Computed values

According to DFT-r2SCAN, Na₄CuPt₃O₈ (sodium copper platinum oxide) (C2/m) has a shortest Cu–O bond length of 1.98 Å, a shortest Pt–O bond length of 2.03 Å and a shortest Na–O bond length of 2.22 Å.

At the DFT-r2SCAN level, BaSr2Mg2Ga2 (R-3m) shows a shortest Mg–Ga bond length of 2.88 Å, a shortest Sr–Ga bond length of 3.29 Å and a shortest Ba–Mg bond length of 3.73 Å.

At the DFT-r2SCAN level, the Ba-Sr-In-Sn compound Ba₄SrIn₅Sn (P6̄m2) shows a minimum In–In interatomic distance of 2.98 Å, a shortest Sr–In bond length of 3.39 Å, a shortest Sr–Sn bond length of 3.63 Å and a shortest Ba–In bond length of 3.64 Å.

According to DFT-r2SCAN, Y₇AuS₅ (yttrium gold sulfide) (Cmcm) has a shortest Y–S bond length of 2.71 Å and a shortest Y–Au bond length of 2.96 Å.

At the r2SCAN+rVV10 level, Ni2Te3 (R-3m) shows a shortest Ni–Te bond length of 2.51 Å.

At the DFT-r2SCAN level, the Y-Cr-Al compound YCrAl₁₁ (C2/m) shows a minimum Al–Al interatomic distance of 2.60 Å, a shortest Cr–Al bond length of 2.60 Å and a shortest Y–Al bond length of 3.23 Å.

At the DFT-r2SCAN level, In₂Te₃O₉ (Pnma) shows a shortest Te–O bond length of 1.90 Å and a shortest In–O bond length of 2.13 Å.

At the DFT-r2SCAN level, Rb₃NaF₄ (rubidium sodium fluoride) (I4/mmm) shows a shortest Na–F bond length of 2.27 Å and a shortest Rb–F bond length of 2.72 Å.

According to r2SCAN+rVV10, Sr11AlSb9 (Iba2) has a shortest Al–Sb bond length of 2.78 Å, a minimum Sb–Sb interatomic distance of 2.86 Å and a shortest Sr–Sb bond length of 3.17 Å.

According to DFT-r2SCAN, the Fe-Cu-Al compound Fe₂CuAl (I4/mmm) has a shortest Cu–Al bond length of 2.50 Å and a minimum Fe–Fe interatomic distance of 2.50 Å.

At the r2SCAN+rVV10 level, Tl2TaBr4Cl2 (C2/m) shows a shortest Ta–Cl bond length of 2.34 Å, a shortest Ta–Br bond length of 2.60 Å and a shortest Tl–Br bond length of 3.32 Å.

At the r2SCAN+U level, Tl₂Cu(SeO₄)₂·6H₂O Tutton's salt shows a shortest H–O bond length of 0.98 Å, a shortest Se–O bond length of 1.64 Å, a shortest Cu–O bond length of 1.95 Å and a shortest Tl–O bond length of 2.85 Å.

According to DFT-r2SCAN, Ca2PdCuN (P4/mmm) has a shortest Cu–N bond length of 1.85 Å, a shortest Ca–N bond length of 2.46 Å and a shortest Ca–Pd bond length of 3.07 Å.

At the DFT-r2SCAN level, the Ta-Nb-Au compound Ta₂NbAu₂ (I4/mmm) shows a shortest Ta–Au bond length of 2.83 Å and a shortest Ta–Nb bond length of 2.85 Å.

At the DFT-r2SCAN level, NaEu(CO3)2 (Pmc21) shows a shortest C–O bond length of 1.28 Å, a shortest Na–O bond length of 2.29 Å and a shortest Eu–O bond length of 2.43 Å.

At the r2SCAN+rVV10 level, aluminum telluride (Cc) shows a shortest Al–Te bond length of 2.55 Å.

According to DFT-r2SCAN, Ce₂PmSmN₄ (cerium promethium samarium nitride) (P2/m) has a shortest Ce–N bond length of 2.51 Å, a shortest Sm–N bond length of 2.55 Å and a shortest Pm–N bond length of 2.56 Å.

According to r2SCAN+rVV10, RbCu2BrCl2 (P21/m) has a shortest Cu–Cl bond length of 2.31 Å, a shortest Cu–Br bond length of 2.51 Å and a shortest Rb–Cl bond length of 3.27 Å.

According to DFT-r2SCAN, La₅Ni₂Te (lanthanum nickel telluride) (I4/mcm) has a shortest La–Ni bond length of 2.86 Å and a shortest La–Te bond length of 3.44 Å.

According to DFT-r2SCAN, the Ba-Ru-Ag compound Ba₆RuAg (P3̄1c) has a shortest Ba–Ru bond length of 3.02 Å and a shortest Ba–Ag bond length of 3.40 Å.

According to DFT-r2SCAN, La₂C₃N₆ (R3̄c) has a shortest C–N bond length of 1.23 Å and a shortest La–N bond length of 2.50 Å.

At the r2SCAN+rVV10 level, Sr₆CuSb₂ (strontium copper antimonide) (P6̄2m) shows a shortest Sr–Cu bond length of 3.27 Å and a shortest Sr–Sb bond length of 3.37 Å.

According to DFT-r2SCAN, the Sc-Pt compound ScPt₅ (C2/m) has a minimum Pt–Pt interatomic distance of 2.78 Å and a shortest Sc–Pt bond length of 2.79 Å.

At the DFT-r2SCAN level, the Mo-Cr-Ni compound MoCr₂Ni₉ (P4/mmm) shows a shortest Cr–Ni bond length of 2.47 Å, a shortest Mo–Ni bond length of 2.51 Å and a minimum Ni–Ni interatomic distance of 2.51 Å.